Computed values

1. Mg$_3$ZnTe$_4$ in P$\bar{4}$3m, cubic, temperature: 300, grain: 20, mass of: Zn, mass: 200.6: Boltzmann equation in the hybrid HSE06, with Zn's mass set to 200.6 mean lattice thermal conductivity at 300 K by the Boltzmann equation in HSE06, with one element's mass changed 6.18 W/(m K), lattice thermal conductivity in its best direction at 300 K by the Boltzmann equation in HSE06, with one element's mass changed 6.18 W/(m K), lattice thermal conductivity in its worst direction at 300 K by the Boltzmann equation in HSE06, with one element's mass changed 6.18 W/(m K), ratio of the best direction's lattice thermal conductivity to the worst's at 300 K by the Boltzmann equation in HSE06, with one element's mass changed 1.00, mean lattice thermal conductivity with one isotope of each element at 300 K by the Boltzmann equation in HSE06, with one element's mass changed 6.55 W/(m K), mean width of the phonons, as a share of their frequency, at 300 K by the Boltzmann equation in HSE06, with one element's mass changed 0.93 %
2. SrZrN$_2$ in R$\bar{3}$m, rhombohedral, temperature: 300, mass of: Sr, mass: 40.1: Boltzmann equation in the hybrid HSE06, with Sr's mass set to 40.1 mean lattice thermal conductivity at 300 K by the Boltzmann equation in HSE06, with one element's mass changed 5.12 W/(m K), lattice thermal conductivity in its best direction at 300 K by the Boltzmann equation in HSE06, with one element's mass changed 5.87 W/(m K), lattice thermal conductivity in its worst direction at 300 K by the Boltzmann equation in HSE06, with one element's mass changed 3.63 W/(m K), ratio of the best direction's lattice thermal conductivity to the worst's at 300 K by the Boltzmann equation in HSE06, with one element's mass changed 1.62, mean lattice thermal conductivity with one isotope of each element at 300 K by the Boltzmann equation in HSE06, with one element's mass changed 5.15 W/(m K), mean width of the phonons, as a share of their frequency, at 300 K by the Boltzmann equation in HSE06, with one element's mass changed 5.99 %
3. La$_2$SnO$_5$ in Pnma, orthorhombic, temperature: 300, mass of: Sn, mass: 47.9: Boltzmann equation in the hybrid HSE06, with Sn's mass set to 47.9 mean lattice thermal conductivity at 300 K by the Boltzmann equation in HSE06, with one element's mass changed 4.81 W/(m K), lattice thermal conductivity in its best direction at 300 K by the Boltzmann equation in HSE06, with one element's mass changed 7.32 W/(m K), lattice thermal conductivity in its worst direction at 300 K by the Boltzmann equation in HSE06, with one element's mass changed 3.53 W/(m K), ratio of the best direction's lattice thermal conductivity to the worst's at 300 K by the Boltzmann equation in HSE06, with one element's mass changed 2.07, mean lattice thermal conductivity with one isotope of each element at 300 K by the Boltzmann equation in HSE06, with one element's mass changed 4.82 W/(m K), mean width of the phonons, as a share of their frequency, at 300 K by the Boltzmann equation in HSE06, with one element's mass changed 2.49 %
4. LuGaO$_3$ in P6$_3$cm, hexagonal, temperature: 300, mass of: Ga, mass: 114.8: Boltzmann equation in the hybrid HSE06, with Ga's mass set to 114.8 mean lattice thermal conductivity at 300 K by the Boltzmann equation in HSE06, with one element's mass changed 13.19 W/(m K), lattice thermal conductivity in its best direction at 300 K by the Boltzmann equation in HSE06, with one element's mass changed 15.44 W/(m K), lattice thermal conductivity in its worst direction at 300 K by the Boltzmann equation in HSE06, with one element's mass changed 12.06 W/(m K), ratio of the best direction's lattice thermal conductivity to the worst's at 300 K by the Boltzmann equation in HSE06, with one element's mass changed 1.28, mean lattice thermal conductivity with one isotope of each element at 300 K by the Boltzmann equation in HSE06, with one element's mass changed 13.40 W/(m K), mean width of the phonons, as a share of their frequency, at 300 K by the Boltzmann equation in HSE06, with one element's mass changed 2.20 %
5. Cu2CdSnTe2S2 in C2, temperature: 300, mass of: S, mass: 127.6: Boltzmann equation in the hybrid HSE06, with S's mass set to 127.6 mean lattice thermal conductivity at 300 K by the Boltzmann equation in HSE06, with one element's mass changed 3.61 W/(m K), lattice thermal conductivity in its best direction at 300 K by the Boltzmann equation in HSE06, with one element's mass changed 3.93 W/(m K), lattice thermal conductivity in its worst direction at 300 K by the Boltzmann equation in HSE06, with one element's mass changed 3.29 W/(m K), ratio of the best direction's lattice thermal conductivity to the worst's at 300 K by the Boltzmann equation in HSE06, with one element's mass changed 1.19, mean lattice thermal conductivity with one isotope of each element at 300 K by the Boltzmann equation in HSE06, with one element's mass changed 3.64 W/(m K), mean width of the phonons, as a share of their frequency, at 300 K by the Boltzmann equation in HSE06, with one element's mass changed 2.32 %
6. SrCu2O2 in I41/amd, temperature: 300, mass of: Sr, mass: 137.3: Boltzmann equation in the hybrid HSE06, with Sr's mass set to 137.3 mean lattice thermal conductivity at 300 K by the Boltzmann equation in HSE06, with one element's mass changed 1.91 W/(m K), lattice thermal conductivity in its best direction at 300 K by the Boltzmann equation in HSE06, with one element's mass changed 1.94 W/(m K), lattice thermal conductivity in its worst direction at 300 K by the Boltzmann equation in HSE06, with one element's mass changed 1.90 W/(m K), ratio of the best direction's lattice thermal conductivity to the worst's at 300 K by the Boltzmann equation in HSE06, with one element's mass changed 1.02, mean lattice thermal conductivity with one isotope of each element at 300 K by the Boltzmann equation in HSE06, with one element's mass changed 1.92 W/(m K), mean width of the phonons, as a share of their frequency, at 300 K by the Boltzmann equation in HSE06, with one element's mass changed 7.61 %
7. LiGe$_2$N$_3$ in Cmc2$_1$, orthorhombic, temperature: 300, mass of: Li, mass: 60.0: Boltzmann equation in the hybrid HSE06, with Li's mass set to 60 mean lattice thermal conductivity at 300 K by the Boltzmann equation in HSE06, with one element's mass changed 24.20 W/(m K), lattice thermal conductivity in its best direction at 300 K by the Boltzmann equation in HSE06, with one element's mass changed 28.70 W/(m K), lattice thermal conductivity in its worst direction at 300 K by the Boltzmann equation in HSE06, with one element's mass changed 20.00 W/(m K), ratio of the best direction's lattice thermal conductivity to the worst's at 300 K by the Boltzmann equation in HSE06, with one element's mass changed 1.44, mean lattice thermal conductivity with one isotope of each element at 300 K by the Boltzmann equation in HSE06, with one element's mass changed 25.94 W/(m K), mean width of the phonons, as a share of their frequency, at 300 K by the Boltzmann equation in HSE06, with one element's mass changed 0.77 %
8. Au$_3$SnP$_7$ in P2$_1$/m, monoclinic, temperature: 300, mass of: P, mass: 137.0: Boltzmann equation in the hybrid HSE06, with P's mass set to 137 (remark: k-mesh untested) mean lattice thermal conductivity at 300 K by the Boltzmann equation in HSE06, with one element's mass changed 1.69 W/(m K), lattice thermal conductivity in its best direction at 300 K by the Boltzmann equation in HSE06, with one element's mass changed 2.07 W/(m K), lattice thermal conductivity in its worst direction at 300 K by the Boltzmann equation in HSE06, with one element's mass changed 1.48 W/(m K), ratio of the best direction's lattice thermal conductivity to the worst's at 300 K by the Boltzmann equation in HSE06, with one element's mass changed 1.39, mean lattice thermal conductivity with one isotope of each element at 300 K by the Boltzmann equation in HSE06, with one element's mass changed 1.69 W/(m K), lattice thermal conductivity along a at 300 K by the Boltzmann equation in HSE06, with one element's mass changed 1.66 W/(m K)